Calculated properties

1. phosphorus diffusing through bulk molybdenum: DFT (r2SCAN) (remark: this method missed its lab check) E(substitutional P) − E(most stable P state there) 0.00 eV, relative stability of the P_Mo–V_Mo pair (energy above the most stable P state there) 2.67 eV, relative stability of the P interstitial/interstitialcy (energy above the lowest-energy P state there) 3.84 eV
2. prereaction complex for gas-phase formation of Hf(NH2)3F and HF from Hf(NH2)2F2 and NH3 by protonolysis, 2S+1 = 1: ωB97X-D3(BJ) length of the Hf–F bond that is cleaved in the reaction 1.95 Å, Mayer bond order of the Hf–F bond broken in the reaction 0.92, length of the H–N bond that is cleaved in the reaction 1.02 Å, Mayer bond order of the H–N bond broken in the reaction 0.97, distance between the Hf and N atoms that become bonded in the reaction 2.46 Å, Mayer bond index of the Hf-N bond that the reaction creates 0.28
3. adsorbed Cl2 on hydroxylated bixbyite-type In2O3(111), 3.4 bridging OH/nm², intact molecule, surface coverage 0.56 nm^-2: r2SCAN+rVV10 (remark: partly dissociated, with a bond stretched by over 18%; a bond of the surface opens) surface deformation energy 0.97 eV, E(adsorbate in adsorbed geometry) − E(relaxed free adsorbate) 0.81 eV, interaction energy of the deformed adsorbate and surface -2.75 eV, dispersion component of the adsorption energy from the nonlocal correlation functional -0.28 eV, change in zero-point energy upon adsorption 0.03 eV, largest harmonic wavenumber of the adsorbed species 303 cm⁻¹
4. thermal ALD of RhAl on Al/Rh-terminated RhAl(110) from Rh(Me-amd)(CO)2, then Al(CH3)2Cl, then H2, doses: 10 Pa for 2 s then 100 Pa for 10 s then 100 Pa for 10 s, with 5 s purges, Me-amd: N,N'-dimethylacetamidinate: a mean-field microkinetic model on r2SCAN+rVV10//rev-vdW-DF2 (worse than guessing on published processes) (remark: this model missed its lab check; growth from the precursor alone may be false; the precursor already loosens a ligand as it lands; the model has no sink for the precursor's carbon, so any that stays limits growth; unlimited, CVD-like growth from an endless supply of gas, off the film's composition, with solid Al2O3 favoured) net growth per cycle (GPC) of Al at 100 °C 0.00 atoms/nm²
5. the reaction TiCp2* → Ti(Cp)* + (Cp)* on Si/Ti-terminated Ti5Si3(0001): r2SCAN+rVV10//rev-vdW-DF2 (remark: the same calculation in rev-vdW-DF2 missed its lab check; run without spin, with rev-vdW-DF2's change with spin added; the program warned about an electronic state) activation energy from the adsorbed reactant 0.68 eV
6. a-In-Ga-O (cation ratio In:Ga = 2:1), O atom (bonded to 3 In and 1 Ga; 2.67 Å from the defect) at an O vacancy holding one H (charge +1; as H on metal; the missing O was bonded to 4 In; nearest metals In at 2.2 Å, In at 2.2 Å, In at 2.4 Å, In at 2.6 Å and In at 3.6 Å): DFT (r2SCAN) (remark: not checked against measurements; a learned potential made the glass; without the cell's charged background, about 0.2 eV higher per unit of positive charge; with the core hole its sign may differ) initial-state O 1s binding energy relative to the average for oxygen in the defect-free film 0.45 eV, initial-state chemical shift of the O 1s XPS binding energy from the same atom's defect-free value 0.30 eV
7. a-Ga-Zn-O (cation ratio Ga:Zn = 1:1), Ga atom (bonded to 4 O; 3.82 Å from the defect) at an O vacancy holding one H (charge +1; as H on metal; the missing O was bonded to 3 Ga; nearest metals Ga at 1.9 Å, Ga at 2.4 Å, Ga at 2.8 Å, Zn at 2.9 Å and Zn at 3.4 Å): LAK on r2SCAN geometries (remark: such values missed their lab check; a learned potential made the glass) C_Q(⁷¹Ga) 23.9 MHz
8. zero-bias MIM junction of FE HfO2(001) (Pca2_1) with W(110) on both sides, 10 cation layers thick, bcc W strained to match the film, single domain with abrupt interfaces, polarization relative to cubic fluorite: PBEsol on r2SCAN+rVV10 geometries (remark: the same calculation in r2SCAN+rVV10 missed its lab check; includes any change in the interface's bonding) change in electron Schottky barrier height on polarization reversal (P away from minus toward the electrode) -0.44 eV
9. H interstitial near the Si(111) interface with SiO2, in a-SiO2, 3.4 Å from interface 1, bonded to 1 O when q = +1 and to 1 Si when q = -1, EF − E_VBM(Si) = 0, H2 molecular reference: DFT (r2SCAN) (remark: one site in one model; includes a wider rearrangement of the stack; its rebonding leaves an atom further out short of a bond; not checked against measurements) defect formation energy in charge state -1 2.32 eV
10. amorphous InGaZnO_x (In/Ga/Zn molar ratio 3/2/1), O atom (of a hydroxyl; neighbours Zn at 1.97 Å (which has 5 O), Zn at 2.16 Å (4 O), In at 2.22 Å (6 O); H at 0.984 Å; 0.98 Å from the defect) at interstitial H (charge +1; as a hydroxyl; nearest metals Zn at 2.4 Å, In at 2.5 Å, Zn at 2.5 Å, Ga at 2.6 Å and Zn at 2.7 Å), broadening = 1 eV, energy calibrated to expt. ZnO peak: r2SCAN with half a core hole (remark: not checked against measurements; a learned potential made the glass) maximum cross section σ_max of the sole O K-edge absorption peak 1.44 Mb
11. free-standing Hf0.5Zr0.5O2 slab (parent phase: polar orthorhombic Pca21, orientation: (111), cation layers: 10), polar c axis, layer-by-layer Hf/Zr ordering, OH⁻ and H⁺ adsorbed on the positive and negative faces respectively, each at 1 per 45 Å²: one-shot HSE06 on r2SCAN+rVV10 orbitals and geometries (remark: not checked against measurements; sensitive to the arrangement of H; the k-mesh can miss a band edge) ionization energy I at the face with positive polarization charge 7.34 eV, ionization potential of the negatively polarized surface 6.40 eV, P+ surface electron affinity 2.35 eV, electron affinity χ of the negatively poled surface 1.41 eV, calculated band gap (counting any surface states) 4.99 eV
12. zinc-blende GaAs [F-43m], Zn on Ga's site next to a vacancy of Ga, net spin 1 μB at charge -1 and 0 μB at charge -2: HISS (remark: the same atoms are lower as another defect; the spin is unsure; the pair isn't bound at some charges; such values missed their lab check) vertical photoluminescence energy for electron capture at charge -1 0.68 eV, vertical photoionization energy for electron emission from charge state -2 1.27 eV, vertical luminescence energy for valence-band hole capture, initial defect charge -2 0.44 eV, vertical valence-band-to-defect transition energy, initial charge -1 1.04 eV
13. one Pt_N substitutional defect in the outermost atomic plane of the ε-TaN(10-11) surface with N termination, Pt shifts off the site during geometry optimization: rev-vdW-DF2 height of Pt relative to the top atomic plane of the clean surface 0.83 Å, off-site displacement of Pt 0.86 Å, nearest-neighbor Pt–Ta distance 2.53 Å, nearest-neighbor Pt–N distance 3.05 Å, net charge on platinum (Bader partitioning) -1.03 e, maximum atomic displacement d_max in the host 0.09 Å
14. W(NtBu)2(NMe2)2 adsorbed on bare Ta(110), coverage 0.81 per nm², reacted: split into WC10H24N3 (on Ta), C2H4N (on Ta) and 2 × H (on Ta), 1 W-N and 2 C-H bonds opened: r2SCAN+rVV10 (remark: this method missed its lab check; other products may be lower) reactive adsorption energy from the gas (negative if exothermic) -7.61 eV
15. protolytic elimination of CH4 from Sn(CH3)Cl3 + HCl to form SnCl4 in the gas phase: PBE0-D3(BJ)//ωB97X-D3(BJ) (remark: the same calculation in ωB97M-V missed its lab check on activation energies) enthalpy of the singlet transition state relative to the separated reactants at 298 K 129.7 kJ/mol
16. wurtzite GaN [P63mc], P_N-P_N complex, charge +1, spin 1/2, about Cs symmetry, nucleus: Ga with 4 N at 1.93 to 1.95 Å, 5.04 Å from the atom with the most spin, mean of 2 alike: DD-PBE0 on HSE06 geometries (remark: this charge is never the stable one; the isotropic part lacks core polarization) isotropic hyperfine parameter a(⁶⁹Ga) 5.19 MHz, Ga-69 dipolar hyperfine constant A_dip (A∥ = A_iso + 2A_dip) 2.88 MHz
17. a-SiO2 with 4.1 OH/nm², reaction O-H* + O-SnCl3* → (O)2SnCl2* + HCl (later ligand exchange; following O-H* + SnCl4 → O-SnCl3* + HCl; the grafted Sn is bonded to one O and one OH of the surface), 1.45 nm² slab cell: rev-vdW-DF2//r2SCAN+rVV10 (remark: not checked against measurements; one patch of a glass that a learned potential made) net reaction energy to the desorbed, separated products 0.82 eV, surface reaction energy excluding product desorption 0.45 eV, ΔE_des of the gaseous product 0.37 eV
18. intermediate in the aqueous cleavage of the Si-O bond of Si(CH3)(OH)2-OSiH3 (a cluster model of a low-k organosilicate) by F⁻, 1 further explicit water, etchant at 1 mol/L, associative path; at this point: adduct: B3LYP-D4/C-PCM distance between the central Si and the leaving O 1.780 Å, interatomic distance between Si and F in the new bond 1.801 Å, new bond–leaving group bond angle 175 degrees
19. the aqueous equilibrium [La(SO4)(H2O)8]⁺ + SO4²⁻ ⇌ [La(SO4)2(H2O)7]⁻ + H2O, ligand, in any protonation state: sulfate: PBE0-D3(BJ)/SMD//B3LYP-D4 with 12 explicit outer waters (remark: the same calculation in ωB97M-V/SMD missed its lab check; the method's mean absolute error on like measurements is 3.3 log units) log stability constant (log₁₀ K) at 25 °C 3.5
20. wurtzite ZnO, H_i-F_O complex, spin magnetic moments of 1 and 0 μB in charge states +1 and 0, respectively: hybrid DFT (HSE06) (remark: one charge is never the lowest (negative U); the pair isn't bound at some charges) (+1/0) defect level above the top of the valence band 1.18 eV, (+1/0) defect level below the bottom of the conduction band 1.36 eV
21. a-In-Ga-O (cation ratio In:Ga = 1:2), Ga atom (bonded to 4 O; 3.23 Å from the defect) at interstitial H (charge -1; as H on metal; nearest metals Ga at 1.6 Å, Ga at 2.2 Å, Ga at 2.6 Å, In at 2.8 Å and Ga at 3.1 Å): HSE06 on r2SCAN geometries (remark: such values missed their lab check; a learned potential made the glass; usually not the lowest form at this charge) C_Q(⁷¹Ga) 25.4 MHz
22. gaseous MnCp(CO)(CNMe), name: carbonyl(cyclopentadienyl)(methyl isocyanide)manganese: ωB97M-V//ωB97X-D3(BJ) (remark: a ground state's spin is unsure) spin multiplicity of the lowest electronic state 3
23. bare monoclinic HfO2(-111), Sn atom (in C6H18N3Sn; bonded to 3 N, and to 2 O of the surface) of the adsorbed product of the step Sn(NMe2)4 → Sn(NMe2)3* + NMe2*, coverage 0.76 per nm²: r2SCAN ΔSCF on r2SCAN+rVV10 geometries (remark: not checked against measurements; the product may have lower forms) chemical shift of the Sn 3d5/2 binding energy relative to Sn bonded to 4 N in gaseous Sn(NMe2)4 0.62 eV, initial-state part of the Sn 3d5/2 shift (relative to Sn bonded to 4 N in gaseous Sn(NMe2)4) 1.68 eV, final-state (screening) part of the Sn 3d5/2 shift (relative to Sn bonded to 4 N in gaseous Sn(NMe2)4) -1.06 eV
24. a-Al2O3 (7.2 OH/nm²), C atom (in C11H24N3Zr; bonded to 3 H and N; one of 6 alike) of reacted ZrCp(NMe2)3 (turned into C11H24N3Zr (with H from the slab, on O)), θ = 0.45 nm⁻²: r2SCAN on r2SCAN+rVV10 geometries (remark: one small patch, and a learned potential made the glass; the surface is metastable, as it has a lower form; other products may be lower) Bader atomic charge q(C) in the electronic ground state 0.24 e, Bader charge on C in the core-hole state, including the charge of the hole -0.78 e, core-hole-induced increase in the adsorbate's Bader electron count (overestimates CT) 0.08, spread of the C 1s initial-state shifts across like atoms (highest minus lowest) 0.53 eV
25. decomposition of Al(CH3)2Cl* to Al(CH3)Cl* + CH3* on PF3-covered Al/Ir-terminated IrAl(110) at 2.9 PF3/nm², simulation cell of 1.02 nm² in the surface plane: optB88-vdW//rev-vdW-DF2 (remark: the same calculation in rev-vdW-DF2 missed its lab check on clean surfaces' barriers; a bond is so stretched that an adsorbate may be little more than its pieces; it may split as it lands; the saddle has no imaginary mode on a rigid slab) activation energy from the adsorbed reactant 0.26 eV
26. clean (110) surface of InP, O atom (in H2O; bonded to 2 H, and to In of the surface; donating an H bond to O) of reacted H2O2 (split into O (on P) and H2O (on In)), θ = 0.68 nm⁻²: r2SCAN+rVV10 (remark: other products may be lower) minimum bond distance r_min(O–H) 0.97 Å, maximum bond distance r_max(O–H) 1.02 Å, adsorbate–substrate bond distance d(O–In) 2.25 Å, H···O distance of the donated hydrogen bond 1.55 Å, vertical offset Δz from the highest non-H atom of the pre-adsorption surface 1.1 Å
27. CoSi [P213], self-supporting film (orientation (110), thickness 0.62 nm), Si-terminated 12-layer film, both faces cut 0.58 Å above the next Co/Si layer, one-sided ordered Cl adsorption of 3.7 atoms/nm² on the top: PBEsol on rescaled r2SCAN geometries (remark: this method missed its lab check on elements' work functions) average work function of the top and bottom surfaces 4.79 eV
28. a-In-Zn-O (cation ratio In:Zn = 2:1), O atom (bonded to 3 In and 1 Zn at 2.03 to 2.48 Å), pristine structure from quench run 8: DFT (r2SCAN) (remark: such values missed their lab check; a learned potential made the glass) ¹⁷O NMR quadrupolar coupling parameter C_Q 2.55 MHz, ηQ 0.78
29. low-density amorphous structure of InGaZnO4 at 5.53 grams per cubic centimetre, Ga atom (bonded to 5 O; 2.59 Å from the defect) at two interstitial H from a split H2 (charge 0; as one H on metal and a hydroxyl; the metals nearest to either H are Zn at 1.6 Å, Ga at 2.4 Å, Zn at 2.5 Å, Ga at 2.6 Å and Zn at 2.7 Å): HSE06 on r2SCAN geometries (remark: such values missed their lab check; a learned potential made the glass; the sign means little, as η is near 1) C_Q(⁷¹Ga) 16.3 MHz
30. RuCp2 adsorbed on Ru(10-15) precovered with 11.8 H per nm², simulation cell of 1.69 nm² in the surface plane: rev-vdW-DF2 (remark: an adsorbate's ring lies on the surface, and has nearly left its metal) shortest ruthenium-ruthenium bond from adsorbate to surface 2.58 Å, nearest-neighbour C_ads–Ru_surf distance 2.13 Å, longest Ru-C bond length in the adsorbate 2.45 Å, Ru–H bond distance in the adsorbate 1.92 Å, C–H bond distance in the adsorbate 1.15 Å, longest C-C bond length in the adsorbate 1.50 Å
31. rutile GeO2, Ag_Ge, charge 0, spin 1/2, about D2h symmetry: hybrid DFT (HSE06) total spin-up minus spin-down population of the Ag atoms 0.41 electrons, total spin-up minus spin-down population of the Ge atoms 0.01 electrons, total spin-up minus spin-down population of the O atoms 0.58 electrons
32. adsorbate-free Ti(0001) surface, ordered monolayer of the phosphonic acid C12H27O3P (R-PO(OH)2 → RPO3H* + ½ H2, R = dodecyl), areal density 4.49 nm⁻², 1-molecule supercell: optB88-vdW on rev-vdW-DF2 geometries (remark: not checked against measurements; r2SCAN+rVV10's magnetism here may be an artefact; without spin, though the layer may be magnetic) energy of reaction per attached molecule starting from the unfunctionalised substrate and the gas (negative if downhill) -5.36 eV